Simulation summary

MACE-MPA-0 (machine-learned potential) predicts that Sr4Bi2S [I4/mmm] has an isotropic shear modulus μ (Hill approximation) of 10.49 GPa, an E_Hill of 27.71 GPa, an elastic constant C11 of 59.77 GPa, an elastic constant C12 of 4.50 GPa, an elastic constant C13 of 11.40 GPa and an elastic constant C33 of 58.76 GPa.

r2SCANh gives F2 O3 Te2 [P-1] (+3.6% uniaxial strain along [100]) an onset of the high-absorption region (α ≥ 10/μm) of 4.864 eV, a power reflection coefficient at 589 nm of 11.69 %, a RI at 589 nm of 2.039, a k at 589 nm of 0.000, a RI at 193 nm of 2.112 and a k at 193 nm of 1.145.